Q: What does r2SCAN on rescaled RPBE geometries give for the O–vacancy complex in cubic cobalt (space group Fm-3m) (ferromagnetic, O next to 5 Co, including the vacancy's formation, O taken from H2O with release of H2) (remark: not checked against measurements; this functional tends to overestimate metals' moments)?
A: The solution energy (without zero-point energy) is 2.85 eV and the solution energy (with zero-point energy from RPBE) is 2.62 eV.

Q: What does r²SCAN give for the C–vacancy complex in cubic niobium (space group Im-3m) (C next to 6 Nb, including the vacancy's formation, C taken from CH4 with release of H2) (remark: not checked against measurements)?
A: The solution energy (without zero-point energy) is 2.71 eV and the solution energy (with zero-point energy) is 2.15 eV.

Task: estimate the RPBE on rescaled r2SCAN geometries result for B trapped at a vacancy of Ni in NiSi (space group Pnma) (B next to 4 Si and 1 Ni, including the vacancy's formation, B taken from B2H6 with release of H2, removed Ni referred to the pure element) (remark: not checked against measurements).
Answer: solution energy (without zero-point energy) 3.00 eV and solution energy (with zero-point energy from r2SCAN) 2.67 eV

Task: estimate the rev-vdW-DF2 on r2SCAN+rVV10 geometries result for one CO molecule in OSG (SiCOH) with one methyl group per Si atom (modeled as Si$_{22}$C$_{22}$O$_{33}$H$_{66}$) (at one cell's lowest site, centred 2.07 Å from the nearest atom of the undisturbed glass, closest contact O to H 2.52 Å) (remark: not checked against measurements; the glass is a bond-switching model).
Answer: solution energy (from the free gas, negative if bound) -0.19 eV

Task: estimate the r2SCAN on r2SCAN+rVV10 geometries result for one NO molecule in amorphous H$_{12}$Si$_{108}$ (a-Si:H, 10 at.% H) (at one cell's lowest site, centred 2.74 Å from the nearest atom of the undisturbed glass, closest contact O to H 2.59 Å) (remark: not checked against measurements; a learned potential made the glass; the search can miss sites where the gas takes an electron or reacts; for the intact gas, which may also react with the glass).
Answer: solution energy (from the free gas, negative if bound) -0.19 eV

Q: What does r²SCAN give for interstitial Zn in amorphous WN (relaxed from the largest voids, mean over sites) (remark: not checked against measurements; a learned potential made the glass; the glass settled further at some sites)?
A: The solution energy (against bulk Zn) is 1.00 eV.

Q: What does PBEsol on r2SCAN geometries give for the point defect Ag$_{Ir}$ in cubic iridium (space group Fm-3m) (remark: not checked against measurements)?
A: The solution energy (against bulk Ag) is 1.48 eV.

Q: What does RPBE on r2SCAN geometries give for the point defect Ru$_{N}$ in hexagonal vanadium nitride (space group P-6m2) (remark: not checked against measurements)?
A: The solution energy (against bulk Ru and N2) is 8.73 eV.

Task: estimate the r²SCAN result for the point defect Ru$_{N}$ in cubic zirconium nitride (space group Fm-3m) (rich limits set by the pure elements or spontaneous vacancies, ignoring other compounds) (remark: not checked against measurements).
Answer: solution energy (Zr-rich, Ru from bulk Ru) 3.58 eV and solution energy (N-rich, Ru from bulk Ru) 5.80 eV

Q: What does r2SCAN+rVV10 on rescaled r2SCAN geometries give for F trapped at a vacancy of Al in IrAl (space group Pm-3m) (F next to 8 Ir and 6 Al, including the vacancy's formation, F taken from F2 gas, removed Al referred to the pure element) (remark: not checked against measurements; the real crystal is probably full of vacancies, unlike this ideal one)?
A: The solution energy (without zero-point energy) is 1.41 eV and the solution energy (with zero-point energy from r2SCAN) is 1.42 eV.

Task: estimate the optB86b-vdW on r2SCAN geometries result for Ni on Al's site in TiAl3 (space group I4/mmm) (the lowest of the inequivalent sites, rich limits set by the pure elements or spontaneous vacancies, ignoring other compounds) (remark: not checked against measurements).
Answer: solution energy (Ti-rich, Ni from bulk Ni) -0.07 eV and solution energy (Al-rich, Ni from bulk Ni) 0.46 eV

Task: estimate the r2SCAN on r2SCAN+rVV10 geometries result for one Kr atom in amorphous SiO$_{2}$ with one OH group per six Si atoms (Si$_{36}$O$_{75}$H$_{6}$ model) (at one cell's lowest site, centred 3.48 Å from the nearest atom of the undisturbed glass, closest contact Kr to O 3.50 Å) (remark: not checked against measurements; the glass is a bond-switching model).
Answer: solution energy (from the free gas, negative if bound) -0.12 eV

Task: estimate the RPBE on rescaled r2SCAN geometries result for the V_Si–Cl complex in cubic ruthenium monosilicide (space group Pm-3m) (Cl next to 8 Ru and 6 Si, including the vacancy's formation, Cl taken from HCl with release of H2, removed Si referred to the pure element) (remark: not checked against measurements).
Answer: solution energy (without zero-point energy) 5.08 eV and solution energy (with zero-point energy from r2SCAN) 5.07 eV

Q: What does PBEsol on rescaled r2SCAN geometries give for the V_Si–F complex in hexagonal tantalum disilicide (space group P6$_{2}$22) (F next to 1 Si and 1 Ta, including the vacancy's formation, F taken from F2 gas, removed Si referred to the pure element) (remark: not checked against measurements)?
A: The solution energy (without zero-point energy) is 0.59 eV and the solution energy (with zero-point energy from r2SCAN) is 0.61 eV.

Q: What does r2SCAN on rescaled RPBE geometries give for the He–vacancy complex in cubic nickel (space group Fm-3m) (ferromagnetic, He next to 12 Ni, including the vacancy's formation, He taken from He gas) (remark: not checked against measurements; this functional tends to overestimate metals' moments)?
A: The solution energy (without zero-point energy) is 3.48 eV and the solution energy (with zero-point energy from RPBE) is 3.56 eV.

Q: What does optB86b-vdW on r2SCAN geometries give for the point defect W$_{i}$ in cubic tantalum carbide (space group Fm-3m) (remark: not checked against measurements)?
A: The solution energy (against bulk W) is 11.44 eV.

Q: What does r²SCAN give for the V_Ru–H complex in tetragonal ruthenium dioxide (space group P4$_{2}$/mnm) (H next to 1 O, including the vacancy's formation, H taken from H2 gas, removed Ru referred to the pure element) (remark: not checked against measurements; run without spin, though r2SCAN would give the crystal moments)?
A: The solution energy (without zero-point energy) is 2.22 eV.

Q: What does DD-PBE0 on r2SCAN geometries give for an extra Al atom in OSG (SiCOH) in which one quarter of the bridges are CH$_{2}$ (charge +2, Fermi level at mid-gap, mean over cells' lowest sites) (remark: not checked against measurements; the glass is a bond-switching model)?
A: The solution energy (against a free Al atom) is 0.06 eV.

Q: What does DD-PBE0 on r2SCAN geometries give for an Co atom dissolved interstitially in amorphous SiOCN with 11% H content (charge 0, mean over cells' lowest sites) (remark: not checked against measurements; the glass is a bond-switching model; an electronic state is unsure; this method may prefer other sites)?
A: The solution energy (against a free Co atom) is -1.22 eV.

Task: estimate the r²SCAN result for an extra Ga atom in amorphous AlN (charge +2, Fermi level at mid-gap, mean over cells' lowest sites) (remark: not checked against measurements; a learned potential made the glass; charge or spin leaves the guest in some cells).
Answer: solution energy (against bulk Ga) 2.42 eV and solution energy (against a free Ga atom) -0.42 eV

Task: estimate the RPBE on r2SCAN geometries result for interstitial W in Ti3SiC2 (space group P63/mmc) (remark: not checked against measurements).
Answer: solution energy (against bulk W) 2.65 eV

Q: What does r²SCAN give for Be_i in a-SiCN:H ([H] = 39 at.%) (charge 0, mean over cells' lowest sites) (remark: not checked against measurements; the glass is a bond-switching model)?
A: The solution energy (against bulk Be) is -0.21 eV and the solution energy (against a free Be atom) is -4.01 eV.

Q: What does PBEsol on r2SCAN geometries give for Au on Ta's site in Ta2N (space group P-31m) (rich limits set by the pure elements or spontaneous vacancies, ignoring other compounds) (remark: not checked against measurements)?
A: The solution energy (Ta-rich, Au from bulk Au) is 3.41 eV and the solution energy (N-rich, Au from bulk Au) is 1.82 eV.

Q: What does PBEsol on r2SCAN geometries give for the point defect Zr$_{Cu}$ in tetragonal copper dialuminide (space group I4/mcm) (rich limits set by the pure elements or spontaneous vacancies, ignoring other compounds) (remark: not checked against measurements)?
A: The solution energy (Cu-rich, Zr from bulk Zr) is 1.80 eV and the solution energy (Al-rich, Zr from bulk Zr) is 1.27 eV.

Q: What does r²SCAN give for the V_Si–F complex in cubic trinickel silicide (space group Pm-3m) (F next to 12 Ni, including the vacancy's formation, F taken from F2 gas, removed Si referred to the pure element) (remark: not checked against measurements)?
A: The solution energy (without zero-point energy) is 2.50 eV.

Q: What does DD-PBE0 on r2SCAN geometries give for interstitial Co in amorphous Al$_{2}$O$_{3}$ (charge -1, Fermi level at mid-gap, mean over cells' lowest sites) (remark: not checked against measurements; a learned potential made the glass; the glass settled further in some cells)?
A: The solution energy (against a free Co atom) is 1.38 eV.

Task: estimate the optB86b-vdW on r2SCAN geometries result for the point defect Cu$_{i}$ in cubic tungsten (space group Pm-3n) (remark: not checked against measurements).
Answer: solution energy (against bulk Cu) 5.75 eV

Q: What does r2SCAN+rVV10 on r2SCAN geometries give for an extra Ba atom in organosilicate glass (SiCOH) with CH2 as a quarter of its bridges (charge +2, Fermi level at mid-gap, mean over cells' lowest sites) (remark: not checked against measurements; the glass is a bond-switching model)?
A: The solution energy (against bulk Ba) is -1.61 eV and the solution energy (against a free Ba atom) is -3.81 eV.

Task: estimate the RPBE on r2SCAN geometries result for an extra Li atom in amorphous Ta4N5 (relaxed from the largest voids, mean over sites) (remark: not checked against measurements; a learned potential made the glass; the glass settled further at some sites).
Answer: solution energy (against bulk Li) -0.79 eV

Q: What does r²SCAN give for the point defect W$_{i}$ in hexagonal pentatitanium trisilicide (space group P6$_{3}$/mcm) (remark: not checked against measurements; it pushes an atom of Si off its site)?
A: The solution energy (against bulk W) is 3.14 eV.

Q: What does PBEsol on r2SCAN geometries give for Si on Sc's site in Al3Sc (space group Pm-3m) (remark: not checked against measurements)?
A: The solution energy (against bulk Si and bulk Sc) is 3.15 eV.

Task: estimate the DD-PBE0 on r2SCAN geometries result for an added molybdenum atom in amorphous SiOₓ at x = 1.5 (charge +1, Fermi level at mid-gap, mean over cells' lowest sites) (remark: not checked against measurements; the glass is a bond-switching model; the glass settled further in some cells; this method may prefer other sites).
Answer: solution energy (against a free Mo atom) -0.86 eV